gas-phase reaction Fe(C6H6)(dmbd) → Fe(C6H6) + dmbd, dmbd: 2,3-dimethylbutadiene | ωB97M-V//PBE0-D3(BJ) (remark: not checked against measurements; the functionals disagree widely; spin-contaminated) | bond dissociation enthalpy at 298 K 213.7 kJ/mol | Gibbs energy of reaction at 298 K and 1 bar 156 kJ/mol | Gibbs energy of reaction at 500 K and 1 bar 116 kJ/mol | Gibbs energy of reaction at 700 K and 1 bar 76 kJ/mol
gas-phase reaction TaCl5(SMe2) → TaCl5 + Me2S | r²SCAN-D4//PBE0-D3(BJ) (remark: not checked against measurements) | bond dissociation enthalpy at 298 K 85.2 kJ/mol